DFT results

compound, space group, method, result
N₆Sr₇Ti, Pbcn, r2SCAN meta-GGA, nearest-neighbour Ti–N distance 1.94 Å; nearest-neighbour Sr–N distance 2.51 Å
Co₂NbO₉Sr₃, C2, r2SCAN+U, heat of formation -2.48 eV per atom
Mg₂MnO₆Sb, P1, r2SCAN+U, Bader partial charge averaged over Mg sites 1.76 e; Bader partial charge averaged over Mn sites 1.86 e; Bader partial charge averaged over Sb sites 3.03 e; Bader partial charge averaged over O sites -1.40 e
Al₂Mn, Cmcm, r2SCAN meta-GGA, ρλ figure of merit along the worst transport axis 38.0 ×10⁻¹⁶ Ω m²
Au₂Mg₄Rh, R-3m, r2SCAN meta-GGA, calculated band gap with SOC 0.00 eV
Ga₃NiSc, Pnma, r2SCAN meta-GGA, ε_2 at 0.5 eV excluding the intraband (Drude) term 76; ε_2 at 0.75 eV excluding the intraband (Drude) term 43; ε_2 at 1 eV excluding the intraband (Drude) term 30; ε_2 at 1.25 eV excluding the intraband (Drude) term 25; ε_2 at 1.5 eV excluding the intraband (Drude) term 24; ε_2 at 2 eV excluding the intraband (Drude) term 19
Au₃Ba₂Zn, Fmmm, r2SCAN meta-GGA, partial DOS of Ba 5d states at E_F per eV and Ba atom 0.97; partial DOS of Au 5d states at E_F per eV and Au atom 0.054; partial DOS of Zn 3d states at E_F per eV and Zn atom 0.005
CaPdCuAs2, I-4m2, r2SCAN meta-GGA, modulus of the copper nuclear quadrupole coupling e²Qq/h 0.245 MHz; highest-frequency Cu NQR line 0.122 MHz; main component V_zz of the EFG tensor at As 16.1 ×10²¹ V/m²; asymmetry parameter of the electric field gradient at As 0.09; modulus of the arsenic nuclear quadrupole coupling e²Qq/h 121 MHz; highest-frequency As NQR line 60.6 MHz
CaHfLa₂O₆, R3, r2SCAN meta-GGA, effective mass of holes in the a–b plane 2.4 m₀; m_h* (∥ c) 14 m₀
Ba3Sr3AuIn2, P-62m, r2SCAN meta-GGA, net spin moment 0.21 μB per atom
As₂Ba, Pc, HSE06 hybrid DFT, calculated smallest valence-to-conduction band separation at the same k-point 0.85 eV; calculated band gap with SOC 0.81 eV
C₅H₁₀N₂O₂, P2₁/c, HSE06 hybrid DFT, calculated band gap 5.81 eV